Calculated properties

Calculations on the reaction NH3* → NH2* + H* on Mo(321) precovered with 10.8 F per nm² (1.11 nm² cell) with RPBE//rev-vdW-DF2 (remark: any barrier to entering the layer is left out) yield a TS energy vs. gas-phase reactant of 0.97 eV.